DFT results

crystal & case & method & remark & result \\
\hline
low-density a-InGaZnO4 (ρ = 5.24 g/cm³) & Ga atom (bonded to 4 O at 1.80 to 1.88 Å), pristine, quenched model 8 & HSE06 on r2SCAN geometries & such values missed their lab check; a learned potential made the glass; the sign means little, as η is near 1 & ⁷¹Ga quadrupolar coupling constant C_Q 17.3 MHz \\
gas-phase reaction AlMe2(OSiH3) → AlMe2 + OSiH3 & - & a collision-limit estimate on PBE0-D3(BJ) & not checked against measurements & upper limit of log10 k∞ (k∞ in s⁻¹) at 200 °C -42.9; upper limit of log10 k∞ (k∞ in s⁻¹) at 300 °C -32.4; upper limit of log10 k∞ (k∞ in s⁻¹) at 400 °C -25.0 \\
loss of neutral CF3 from Ga(CF3)2⁻ to form Ga(CF3)⁻ in the gas phase & - & ωB97M-V//ωB97X-D3(BJ) & not checked against measurements & energy change on dissociation at 0 K 3.41 eV \\
the gas-phase ion-pair formation e⁻ + GeH2(OMe) → GeH(OMe)⁺ + H⁻ + e⁻ & - & ωB97M-V//ωB97X-D3(BJ) & not checked against measurements & E_th (thermochemical, 0 K) 9.70 eV \\
electron-impact ion-pair formation from gas-phase SnBr3 giving SnBr2⁺ and Br⁻ & - & ωB97M-V//ωB97X-D3(BJ) & not checked against measurements & E_th (thermochemical, 0 K) 7.63 eV \\
gas-phase reaction AsMe2Cl → AsMe2 + Cl & - & CCSD(T)//PBE0-D3(BJ) & - & enthalpy of bond dissociation at 298 K 329.0 kJ/mol \\
clean RuAl(110) & surface Al atom (bonded to 6 Ru and 3 Al, and to 2 C of the adsorbate; 0.3 Å below the adsorbate-free surface's top heavy atom) beside reacted HfCp(NMe2)3 (split into C11H22HfN3 (on Al and Ru) and H (on Ru)), 1.00 nm⁻² coverage & r2SCAN ΔSCF on r2SCAN+rVV10 geometries & its lab check passed, but had no case like this; other products may be lower & XPS chemical shift of Al 2p3/2 from the substrate component 0.32 eV; initial-state component of the Al 2p3/2 binding energy shift with respect to the substrate line 0.35 eV; ΔBE_final(Al 2p3/2) vs. substrate peak -0.03 eV \\
m-ZrO2 (-101) slab in vacuum (P21/c, 8 cation layers) & Cl substituted for O at 2 Cl per O, 1 O replaced per 35 Å² on each face & LDA on r2SCAN+rVV10 geometries & not checked against measurements & surface formation energy (mean of both faces, relative to the crystal and free HCl and H2O at 0 K) 0.6 J m⁻²; relative energy ΔE with the bulk m-phase (P21/c) and isolated HCl and H2O at 0 K as reference states 161.4 meV per cation; total-energy change per oxygen atom of the bare film replaced by 2 Cl, with uptake of HCl and release of H2O (exothermic if negative) -2.058 eV; absolute vacuum-level difference between the two surfaces 0.00 eV \\